Calculated properties

formula & space group & case & theory & first-step weight loss due to N2 release [%] \\
\hline
triclinic scandium titanium nitride Sc7Ti4N12 & No. 2 & species: N2, start: crystal & DFT (r2SCAN) & 1.0 \\